First-principles data

low-density a-InGaZnO₄ (ρ = 4.75 g/cm³), Zn atom (bonded to 4 O; 3.18 Å from the defect) at interstitial H (charge -1; as a hydroxyl; nearest metals Ga at 2.5 Å, Zn at 2.5 Å, Ga at 2.9 Å, Zn at 2.9 Å and Zn at 3.2 Å) by HSE06 on r2SCAN geometries (remark: such values missed their lab check; a learned potential made the glass; metals trap two of the electrons, and in HSE06 such forms are almost never as stable as charge +1; includes a lasting rearrangement of the glass) => nuclear quadrupole coupling constant C_Q of ⁶⁷Zn 37.0 MHz